amorphous form of InGaZnO4, O atom (neighbours Ga at 1.81 Å (which has 4 O), Ga at 1.85 Å (4 O), Zn at 2.08 Å (4 O)), quenched structure 5, no defects, broadening of 1 eV, energy axis shifted so the ZnO peak matches experiment | r2SCAN with half a core hole (remark: not checked against measurements; a learned potential made the glass) | σ_abs at the only O K-edge peak: 1.23 Mb
F⁻-mediated splitting of Sn(OH)3-OSn(OH)3 (SnO2 model cluster) at its Sn–O bond under aqueous conditions, with 6 extra explicit water molecules and 1 M etchant, route where the new group first attaches to the metal | PBE0-D3(BJ)/SMD//B3LYP-D4 (remark: this method missed its lab check; the change with temperature is unreliable; rough, as its top isn't a saddle; a lower path may exist; the metal has fewer neighbors than in many solids, so may react far more easily than its film; the metal may hold too few waters; ωB97M-V's barriers on metals are below measured ones; forms with a further bridge, which can be much lower, were left out) | log10 of the Eyring rate constant per bond (s⁻¹) at 80 °C and 1 M etchant: 2.7
initially unpassivated ruthenium (0001) surface with nitrogen adsorbed to an areal density of 4.0 atoms/nm², reaction NH3(g) → N(surface) + 3/2 H2(g), cell area 0.76 nm² | rev-vdW-DF2//r2SCAN+rVV10 (remark: r2SCAN+rVV10 missed its lab check) | mean ΔE_rxn from zero up to this coverage: -0.26 eV
reaction AlH2(hfac)* → AlH(hfac)* + H* on Rh(111), hfac: hexafluoroacetylacetonate | r2SCAN+rVV10//rev-vdW-DF2 (remark: this method puts whole depositions too far uphill; the slab's lower magnetic state isn't used) | reaction energy with each species adsorbed separately: -0.75 eV
trimethylsilylated α-cristobalite SiO2(101) with 2.4 OSiMe3 and 2.4 OH per nm², etch step (*O)Si(CH3)3 + FNO(g) → (*O)SiF(CH3)2 + CH3(NO)(g) (FNO replacing CH3), cell area 1.63 nm² | ωB97M-V//r2SCAN+rVV10 (remark: r2SCAN+rVV10 missed its lab check on barriers; a lower path may exist; a structure isn't fully relaxed) | energy barrier of the back reaction from the adsorbed products: 3.85 eV
Ir (Fm-3m), free-standing [110] NW (diameter 1.69 nm), temperature 300 K, axial current flow, 43 atoms in the 1D unit cell | PBEsol + non-self-consistent spin-orbit coupling on rescaled r2SCAN geometries (remark: not checked against measurements; the k-mesh may miscount a channel) | Sharvin conductance at a Fermi-level offset of -0.2 eV: 38.4 G₀ | Sharvin conductance at a Fermi-level offset of -0.1 eV: 38.4 G₀ | Sharvin conductance at a Fermi-level offset of +0.1 eV: 37.2 G₀ | Sharvin conductance at a Fermi-level offset of +0.2 eV: 36.4 G₀
CO2/β-Si3N4(0001) adsorption system with site densities of 6.0 per nm² for NH2 and 6.0 per nm² for NH, intact molecule, surface coverage 0.67 nm^-2 | r2SCAN+rVV10 | distortion energy of the surface on adsorption: 0.02 eV | adsorbate deformation energy: 0.00 eV | interaction energy between the deformed adsorbate and the deformed surface: -0.31 eV | nonlocal dispersion contribution to the adsorption energy: -0.14 eV | ΔZPE_ads: 0.02 eV | highest-frequency harmonic mode of the adsorbate: 2402 cm^-1
wurtzite Zn0.67Mg0.33O with tin substituted on 2.08% of cation sites and a compensating cation-vacancy concentration of 2.08% of cation sites, relaxed lattice parameters and positions (zero stress), one Zn30Mg16SnO48 SQS, no configurational averaging | HSE06 on r2SCAN+rVV10 geometries (remark: this method missed its lab check) | computed bandgap energy (counting any defect levels): 2.85 eV
Ga on Hf's site near the interface of amorphous HfO2 on amorphous InGaZn4O7, 6.1 Å into the amorphous HfO2 from interface 1, at a site bonded to 7 O | r²SCAN (remark: one site in one model; a metastable level in HSE06; includes a wider rearrangement of the stack; the same calculation in HSE06 missed its lab check) | defect level (+1/0) above E_V of a-InGaZn4O7: 0.99 eV
gas-phase ion-pair formation e⁻ + SnMe3(acac) → SnMe2(acac)⁺ + CH3⁻ + e⁻, acac: acetylacetonato | B2GP-PLYP-D3(BJ)//ωB97X-D3(BJ) (remark: not checked against measurements) | 0 K thermochemical threshold energy: 7.68 eV
the gas-phase ion-pair formation e⁻ + InMe(OiPr) → InMe⁻ + OiPr⁺ (rearranged) + e⁻ | CCSD(T)//ωB97X-D3(BJ) (remark: not checked against measurements) | 0 K thermochemical threshold energy: 7.48 eV
clean TiN(100) surface, reaction acetone → C3H5O* + H* (by C-H scission, with the H going to the surface's N), 1.16 nm² slab cell, gas phase at 10 Pa | transition-state theory on optB88-vdW//r2SCAN+rVV10 (remark: r2SCAN+rVV10 missed its lab check on sticking probabilities; its electronic state is in doubt; the product can fall back, so it assumes a further step that takes 1 s; with estimated vibrations) | log10 of the net turnover frequency in s⁻¹ at 150 °C, neglecting competing reactions: -5.5 | log10 of the net turnover frequency in s⁻¹ at 250 °C, neglecting competing reactions: -7.1 | log10 of the net turnover frequency in s⁻¹ at 350 °C, neglecting competing reactions: -8.1 | log10 of the net turnover frequency in s⁻¹ at 450 °C, neglecting competing reactions: -8.9
pristine monoclinic ZrO2(-111), C atom (in C4F4; bonded to F and C, and to O of the surface) of reacted hexafluorobutadiene (split into C4F4 (on O and Zr) and 2 × F (on Zr)), adsorbed at a surface density of 0.75 × 10¹⁴ per cm² | HSE06 ΔSCF on r2SCAN+rVV10 geometries (remark: not checked against measurements; other products may be lower; less sure, as electrons probably drifted into a level that the hole pulls down) | C 1s core-level shift (CLS) from the line of C with bonds to 2 F and to C in gas-phase C4F6: -0.77 eV
gas-phase dissociative electron attachment e⁻ + Ir(C5Me5) → Ir⁻ + C5Me5 | ωB97M-V//ωB97X-D3(BJ) (remark: not checked against measurements; a ground state's spin is unsure) | 0 K thermochemical threshold energy: 1.58 eV
InSb, indium-site aluminum, μ_i = μ_i(pure element) for every species | r2SCAN+rVV10 with HSE06 band edges (remark: an unsure finite-size correction; not checked against measurements) | midgap formation energy: -0.01 eV | ground-state defect charge for E_F − E_V = E_g/2: 0.00 e
the reaction Ir(CH2CHCH2)(CO)3* → Ir(CH2CHCH2)(CO)2* + CO* on Si-terminated IrSi(011) (axes b < a < c) | rev-vdW-DF2 (remark: this method missed its lab check) | energy barrier for the surface reaction from the adsorbed initial state: 0.22 eV | energy of the activated complex relative to the reactant in the gas phase: -2.72 eV
wurtzite GaN doped with 41.7% Sc on the cation sites, (0001)-oriented film at +2% epitaxial strain, biaxial, one Ga28Sc20N48 special quasirandom structure, uniform switching through the hexagonal layered (h-BN-type) phase | LDA | spontaneous polarization P_s (half the switched charge along c): 98.1 μC cm⁻²
polar orthorhombic (Pca21) ZrO2 with Y on 3.12% of the cation sites, Ga on 3.12% of the cation sites and compensating vacancies on 1.56% of the O sites, stress-free, one quasi-random Zr30YGaO63 cell | r²SCAN | one third of the trace of the static dielectric tensor at fixed strain: 26.8 | static dielectric tensor component ε_11 at fixed strain, with 1 along the long axis a: 21.9 | ε_22(0), electronic plus ionic, at fixed strain: 27.8 | ε_c at fixed strain (static, polar axis): 30.8
gaseous CrOBr⁺, triplet, cation of: bromooxochromium | ωB97X-D3(BJ) (remark: a ground state's spin is unsure) | ω_harm (mode 1 of 3, numbered by increasing wavenumber): 159 cm^-1 | ω_harm (mode 2 of 3, numbered by increasing wavenumber): 408 cm^-1 | ω_harm (mode 3 of 3, numbered by increasing wavenumber): 1167 cm^-1
unimolecular decomposition of SiBrI(g) to SiI(g) and Br(g) | CCSD(T)//ωB97X-D3(BJ) (remark: not checked against measurements) | bond dissociation energy (BDE) at 0 K: 3.53 eV
anatase TiO2 with 2 In for Ti and 1 Mo for Ti in 8 formula units, lowest arrangement found, stress-free, space group P1, the ideal anatase cell's axes a ≤ b | r2SCAN+rVV10 (remark: not checked against measurements; the cell is polar, so this may be a frozen ferroelectric's response; includes local shifts around the defects) | ionic dipole moment per unit volume from formal charges: 3.8 μC cm⁻²
ZrO2 in the tetragonal P42/nmc structure with Ba replacing 6.25% of the cations, charge-balanced by vacancies on 3.12% of the O sites, epitaxially strained to the (001) plane of the polar phase at -2% biaxial strain, in its own lowest-energy orientation, single Zr30Ba2O62 SQS | r²SCAN (remark: not checked against measurements; the tetragonal cell is distorted, and is tetragonal only on average) | computed bandgap energy (counting any defect levels): 4.24 eV
Si(111), with one H on each top Si atom, etch step (*Si)3SiF + F2(g) → (*Si)2SiF2 + *SiF (F2 breaking the Si-Si back bond), 1.15 nm² cell | HSE06-D3(BJ)//r2SCAN+rVV10 (remark: not checked against measurements) | ΔE from the separated reactants to the product: -6.61 eV
BaPdSi (P213), at the r2SCAN equilibrium geometry | HSE06 + Boltzmann transport with a constant mean free path (remark: not checked against measurements) | transverse orbital magnetoresistance Δρ/ρ at Bλ = 100 T nm (averaged over three axes): 1.0 % | transverse orbital magnetoresistance Δρ/ρ at Bλ = 1000 T nm (averaged over three axes): 50 % | orbital magnetoresistance with field parallel to current (average of three axes, B times mean free path = 100 T nm): 0.50 % | orbital magnetoresistance with field parallel to current (average of three axes, B times mean free path = 1000 T nm): 17 %